Simulation summary

formula & case & method & remark & saddle-point distance R(H···N) of the bond formed in the reaction [Å] & saddle-point distance R(Si···O) of the bond formed in the reaction [Å] & saddle-point distance R(O···H) of the bond broken in the reaction [Å] & saddle-point distance R(Si···N) of the bond broken in the reaction [Å] \\
\hline
InGaZnO$_4$ (amorphous, OH coverage 6.9 nm⁻²) & reaction O-H* + SiMe3(NHSiMe3) → O-SiMe3* + SiMe3(NH2) (first ligand exchange), slab area 1.16 nm² per cell & r²SCAN+rVV10 & one patch of a glass that a learned potential made & 1.03 & 2.24 & 1.91 & 1.90 \\